Ga2InTeSe2 (No. 156), +2.4% (0001) biaxial strain; rVV10 (remark: without LO-TO splitting); highest-frequency Γ mode without LO–TO splitting: 259 cm⁻¹
InTi2 (No. 63), -2.25% (001) biaxial strain; PET-OMat-S (machine-learned potential) (remark: without LO-TO splitting); highest-frequency Γ mode without LO–TO splitting: 286 cm⁻¹
Y3Sb2Te (No. 164); DFT-HSE06 (remark: without LO-TO splitting); highest-frequency Γ mode without LO–TO splitting: 179 cm⁻¹
TiHfZr2 (P4/mmm); DFT-HSE06 (remark: without LO-TO splitting); highest-frequency Γ mode without LO–TO splitting: 167 cm⁻¹